Within r2SCAN+rVV10, anatase TiO2 with 2 Ce for Ti in 8 formula units (one quasi-random cell, stress-free, space group P-1) (remark: not checked against measurements; the anatase cell is partly reconstructed) is found to have a mean bond length of Ti of 1.928 Å, an effective coordination number of Ti of 5.6, a mean bond length of Ce of 2.281 Å and an effective coordination number of Ce of 6.4.